## orthorhombic PtCaGe2(103) (Immm, no. 71)
r2SCAN results
vacuum work function: 3.7 eV

## orthorhombic PdY3(010) (Pnma, no. 62)
r2SCAN results
vacuum work function: 2.9 eV